Simulation summary

- Mn3O8V (Pmmm), +1.5% biaxial strain in the (010) plane: PBE (remark: doubtful) maximum distance from O to its first-shell neighbors 1.972 Å, strain perpendicular to the (010) plane -0.510 %